Simulation summary

Within SevenNet-0 (machine-learned potential), orthorhombic RhPtO4 [Cmmm, orthorhombic] is found to have a lowest optical phonon at the zone centre (negative if imaginary) of 90.86 cm⁻¹.

CaGa2 [P63/mmc] (-1% biaxial strain in the (0001) plane) was studied in r²SCAN, where its lowest optical phonon at the zone centre (negative if imaginary) equals 104.2 cm⁻¹.

Within r²SCAN, rhombohedral In4AlP5 [R3m, rhombohedral] is found to have a volume of 24.6 Å³/atom.

Within PBE+D3(BJ), trigonal Ga4TeSe3 [P3m1, trigonal] (+1% uniaxial deformation along [0001], cell otherwise fixed) (remark: without LO-TO splitting) is found to have a highest zone-center phonon frequency of 295 cm-1.

cubic Sr2CaMoO6 [Fm-3m, cubic] (at 3 GPa) was studied in GGA-PBEsol (remark: without LO-TO splitting), where its highest zone-center phonon frequency equals 875 cm-1.

Within GGA-PBEsol, monoclinic CoNi2Cu3Sn2 [Pm, monoclinic] (uniaxially strained by +3% along [100]) is found to have a density of states within about 0.2 eV of the Fermi level of 0.606 states/eV per atom, an energy relative to the unstrained cell of 4.146 meV/atom and a uniaxial stress, positive in tension of 3.397 GPa.

Within Stillinger-Weber (force field), zinc-blende CdTe [F-43m, cubic] is found to have a shear modulus (Hill average) of 19.92 GPa, a Young's modulus (Hill average) of 51.71 GPa, an elastic constant C11 of 63.38 GPa, an elastic constant C12 of 32.25 GPa and an elastic constant C44 of 23.50 GPa. Experimentally, it has a shear modulus of 13.9 GPa (polycrystal), a Young's modulus of 38 GPa (polycrystal, 298 K), a C11 of 53.51 GPa (zincblende, 298 K), a C12 of 36.8 GPa (cubic, single crystal) and a C44 of 20.4 GPa (cubic).

NbVN2 [Pmm2] was studied in r²SCAN, where its formation energy equals -1.27 eV/atom.